## C16H20Cl2FeMnN6O2 (space group P-1), (0 1 -2) facet, outermost layer HN, subsurface a half layer of H, CH and C3H
r2SCAN+rVV10 results
N surface-atom displacement along the outward normal, referenced to the slab center: 0.16 Å
H surface-atom displacement along the outward normal, referenced to the slab center: 0.07 Å